Computed values

| compound | symmetry | system | theory | remark | result |
|---|---|---|---|---|---|
| amorphous Si3N4 with 4.3×10¹⁴ cm⁻² NH2 and 4.3×10¹⁴ cm⁻² NH | - | reaction [C2HN3]H* + RuO4 → [C2HN3]ORuO2(OH)* at a full inhibitor layer of 1,2,4-triazole (bound by triazole + NH2* → C2H2N3* + NH3; 3.4 per nm²), less one molecule per cell,, 1.16 nm² supercell, gas pressure 10 Pa | transition-state theory on rev-vdW-DF2//r2SCAN+rVV10 | not checked against measurements; its edge-sharing tetrahedra may be unusually reactive; one patch of a glass that a learned potential made; the slab has a lower form; with estimated vibrations | Arrhenius activation energy of the reaction from the adsorbed state at 250 °C 1.04 eV; lg(k/s⁻¹) for the reaction starting from the adsorbed state, 250 °C 1.9; log10 k_r (reverse reaction, k_r in s⁻¹) at 250 °C -4.6; log10 of the reactive sticking probability at 250 °C -9.6 |
| the Si vacancy on Ni/Si-terminated fluorite NiSi2(331) | - | ideal cut, lowest-energy termination | PBEsol + transition-state theory with r2SCAN vibrations | the same calculation in r2SCAN missed its lab check on pure metals' adatoms; this ideal face wouldn't be stable in equilibrium | base-10 logarithm of the defect diffusion coefficient (cm²/s) parallel to [-110] at 300 °C -10.6 |
| oxidative addition reaction Ni(PF3)3 + H2O → NiH(OH)(PF3)3 in the gas phase | - | - | ωB97X-D3(BJ) | - | Ni Hirshfeld charge (first reactant) -0.19 e; r(O-H) for the reacting bond of reactant 2 0.96 Å; Mayer bond index for the O-H bond that reacts in the second reactant 1.00; Hirshfeld charge on O in the second reactant -0.33 e |
| amorphous In-Ga-Zn oxide (In:Ga:Zn = 1:3:2) | - | O atom (bonded to 1 In and 2 Ga; 2.14 Å from the defect) at an O vacancy holding two H (charge +2; as one H on metal and a hydroxyl; the missing O was bonded to 2 Ga and 1 Zn; nearest metals Ga at 1.9 Å, Ga at 2.0 Å, Zn at 2.9 Å, Ga at 3.3 Å and Ga at 3.3 Å) | LAK on r2SCAN geometries | such values missed their lab check; a learned potential made the glass | C_Q(¹⁷O) 4.44 MHz |
| dicopper oxide (Cu2O) | Pn-3m | Zn(Cu) center, most favourable atomic arrangement for each defect charge | DFT-HSE06 | not checked against measurements | relaxation volume for q = -1, E_F at the VBM 4.8 Å^3; V_rel (q = -1, E_F = CBM) 0.9 Å^3; lowest (most negative or least positive) strain derivative of the formation energy among defect orientations, (001) biaxial tension, charge state -1, Fermi level at the valence band maximum -32 meV/%; upper bound over defect orientations of the formation energy change per unit tensile biaxial strain in the (001) plane, charge -1, Fermi level at VBM 1 meV/%; strain sensitivity of the defect formation energy under [110] uniaxial tensile stress, signed minimum over orientations (q = -1, Fermi level at VBM) -19 meV/%; max ∂E_form/∂ε for [110] uniaxial stress, tension positive, maximum taken over orientations, charge state q = -1, ε_F = VBM 0 meV/% |
| wz-AlN with In on 25% of all cation sites, added plane by plane to adjacent (0001) layers | - | Al36In12N48 supercell, zero stress, monodomain | DFT (LDA) | not checked against measurements | elastic constant C11 325 GPa; elastic constant C12 125 GPa; elastic constant C13 108 GPa; elastic constant C33 366 GPa; elastic constant C44 81 GPa |
| a shorted capacitor of polar (Pca21) Hf0.5Zr0.5O2 (001) between W(110) electrodes | - | 8 cation planes thick, ordered alloy, bcc W strained to fit the film, abrupt single-domain model, polarization counted from cubic fluorite, polarized from bottom to top, with one O moved from the film's outermost layer into the electrode at the bottom interface, one per 79 Å², neutral cell | PBEsol with a finer k-mesh on r2SCAN+rVV10 geometries | not checked against measurements; the moved atom left the layer that it was put in; an unfinished lab check has two electrodes in the wrong order | energy with that O displaced into the electrode, relative to leaving it in place 3.35 eV |
| P42/nmc Hf0.5Zr0.5O2 containing 3.12 cation% La, 3.12 cation% Ga and compensating vacancies on 1.56% of O sites | - | relaxed lattice parameters and positions (zero stress), one Hf15Zr15LaGaO63 SQS, no configurational averaging | r2SCAN+rVV10 | the cell is held, and may deform if free | average dynamical charge of La, Born (transverse) 4.23 e; average dynamical charge of Hf, Born (transverse) 5.28 e; average dynamical charge of Zr, Born (transverse) 5.35 e; average dynamical charge of Ga, Born (transverse) 3.26 e; average dynamical charge of O, Born (transverse) -2.65 e |
| α-quartz SiO2(0001) surface with 9.7 geminal OH groups per nm² | - | etch step (*O)2Si(OH)2 + HCOOH(g) → (*O)Si(OCHO)(OH)2 + *OH (HCOOH breaking the Si-O back bond), 1.44 nm² surface cell | transition-state theory on HSE06-D3(BJ)//r2SCAN+rVV10 | r2SCAN+rVV10 missed its lab check on barriers | log10 of the reaction rate per free site in s⁻¹ from the gas phase at 1 Torr and 25 °C -29.4; log10 of the reaction rate per free site in s⁻¹ from the gas phase at 1 Torr and 250 °C -16.8; log10 of the reaction rate per free site in s⁻¹ from the gas phase at 1 Torr and 600 °C -9.9; log base 10 of the per-second reaction rate constant of the adsorbed species at 25 °C -27.3; log base 10 of the per-second reaction rate constant of the adsorbed species at 250 °C -10.7; log base 10 of the per-second reaction rate constant of the adsorbed species at 600 °C -1.9 |
| clean a-HfO2 surface | - | reaction BuSH → SBu* + H* (by S-H scission; BuSH = butanethiol), 1.19 nm² supercell, gas pressure 10 Pa | transition-state theory on HSE06-D3(BJ)//r2SCAN+rVV10 | r2SCAN+rVV10 missed its lab check on sticking probabilities; no saddle was found; one patch of a glass that a learned potential made | log10 of the one-way (forward) rate per site in s⁻¹ at 250 °C, with no reverse reaction 4.4 |
| wurtzite Al0.67Sc0.33N with Mg on 2.08% of the cation sites and Ti on 2.08% of the cation sites | - | stress-free, one quasi-random Al30Sc16TiMgN48 cell, single domain | DFT-HSE06 | the same calculation in r2SCAN+rVV10 missed its lab check | d33 piezoelectric coefficient 25.6 pm/V; d31 piezoelectric coefficient -9.0 pm/V; d15 piezoelectric coefficient -2.1 pm/V; d33,f with in-plane substrate clamping, along c 13.44 pm/V |
| unmodified molybdenum (110) | - | ordered monolayer of the phosphonic acid C12H24F3O3P (R-PO(OH)2 → RPO3H* + ½ H2, R = 12,12,12-trifluorododecyl), 1-molecule cell, 4.77 molecules/nm² | optB88-vdW on rev-vdW-DF2 geometries | this kind of calculation missed its lab check; such changes were mostly too negative; noisy by about 0.05 eV | work function shift relative to the uncoated surface -1.16 eV |
| Si–Si pair (neutral atoms, isolated) | - | lowest state found, E(AB) − E(A) − E(B) | scalar-relativistic MP2 | not checked against measurements | interatomic potential at 1.5 Å 4.297 eV; interatomic potential at 1.6 Å 1.375 eV; interatomic potential at 1.8 Å -1.670 eV; interatomic potential at 2 Å -2.873 eV |
| monoclinic ZrO2 | P21/c | Cu on Zr's site, charge -2, spin 1/2, about C1 symmetry, nucleus: O with 4 Zr at 2.14 to 2.26 Å, 4.41 Å from the atom with the most spin | DFT-HSE06 | - | isotropic hyperfine parameter a for ¹⁷O -1.87 MHz; electron–nuclear dipolar coupling constant T for ¹⁷O (A∥ = A_iso + 2T) -0.80 MHz; ¹⁷O quadrupole coupling constant -0.81 MHz; η_Q 0.76; spin-up minus spin-down electron count in the atom's Voronoi cell 0.004 electrons; spin-up minus spin-down p occupation in the atom's PAW sphere 0.003 electrons |
| the aqueous oxidation of the Si-Si bond of SiH3-SiH3 (a cluster model of silicon) by H2O2 with HCl | - | 3 further explicit waters, etchant at 1 mol/L, its parts already together, one-step oxidation | r2SCAN-D4/SMD//B3LYP-D4 | this method missed its lab check; the change with temperature is unreliable | log10(k_Eyring/s⁻¹) per bond at 80 °C with 1 mol/L pre-associated etchant -1.4 |
| third transition state in the aqueous cleavage of the Si-N bond of Si(NH2)(OH)2-NH2 (a cluster model of silicon nitride) by HF with H3O⁺ | - | 3 further explicit waters, etchant at 1 mol/L, its parts already together, associative path; at this point: Si-F forms and 3 H transfers | ωB97M-V/SMD//B3LYP-D4 | - | Wiberg bond index (WBI) for the Si-N bond to the departing group 0.46; central Si atomic charge (IAO) 1.84 e; leaving-nitrogen IAO charge -0.76 e; Wiberg bond index (WBI) for the incipient Si–F bond 0.17 |
| layered hexagonal (held flat) Al0.67Sc0.33N with Ga on 16.7% of the cation sites | - | clamped to the wurtzite phase's (0001) plane at -2% biaxial strain, one quasi-random Al24Sc16Ga8N48 cell | r2SCAN+rVV10 | - | effective coordination number around N 3.1; mean bond distance of N to its bonded neighbours 1.854 Å |
| oxidation of the Ge–Si bond in the SiGe cluster model GeH(OH)2-SiH3 by H2O2 in aqueous solution | - | multistep oxidation in 1 M etchant with 3 extra explicit solvent waters | ωB97M-V/C-PCM//B3LYP-D4 | this method missed its lab check; in ωB97M-V/SMD it lies below a neighboring minimum, so is no barrier from that side | ΔG‡(TS1) relative to separated reactants (Si–O formation + 2 H transfers, 25 °C) 76.9 kJ mol⁻¹ |
| clean (100)-oriented TiN surface | - | 1,3-dimethylimidazol-2-ylidene adsorbed, 1.16 nm² supercell | optB88-vdW//r2SCAN+rVV10 | not checked against measurements | molecular adsorption energy, E(surface + molecule) − E(surface) − E(molecule) -1.52 eV |
| Al(100) + 0.8 F/nm² (adsorbed on the bare surface) | - | removal of one surface atom as AlF(g), 1.27 nm² surface cell | RPBE//r2SCAN+rVV10 | not checked against measurements; an upper bound | lowest-energy removal cost among the sites examined, any ligands taken off the surface 1.59 eV |
| amorphous indium zinc oxide (2:1 In:Zn) with one O replaced by N | - | in place of an O atom that was bonded to four In atoms at 2.13, 2.17, 2.18 and 2.24 Å | DFT-r2SCAN | a learned potential made the glass; not checked against measurements, and a related check on crystals missed; a single hole may be bound too weakly; one site in one model | E_c − ε(+/0) -0.12 eV; ε(+/0) − E_v 0.84 eV |
| dissociative electron capture by gaseous MoCl4 to give MoCl3 + Cl⁻ | - | - | ωB97M-V//ωB97X-D3(BJ) | not checked against measurements | thermodynamic threshold energy at 0 K -0.28 eV |
| reaction RuOF4(g) + SiH(CH3)3(g) → Ru(s) + SiF4(g) + CO(g) + 2 H2(g) + 2 CH3(g) | - | - | r2SCAN+rVV10//rev-vdW-DF2 | this method missed its lab check, putting depositions too far uphill | reaction energy from total electronic energies -3.38 eV; reaction free energy at 200 °C with each gas at 1 bar -6.41 eV; reaction free energy at 300 °C with each gas at 1 bar -6.93 eV; reaction free energy at 400 °C with each gas at 1 bar -7.45 eV |
| dissociation step Mo(CO)5(a) → Mo(CO)4(a) + CO(a) on the Si-terminated (10-11) slab of hexagonal MoSi2 | - | - | RPBE//rev-vdW-DF2 | the surface itself rearranges | forward activation barrier from the adsorbed reactant 0.23 eV |